Calculated properties

WCo3Al2 (P4/mmm), -1.5% biaxial strain in the (001) plane by PET-OMat-S (machine-learned potential) => average volume per atom 11.9 Å^3/atom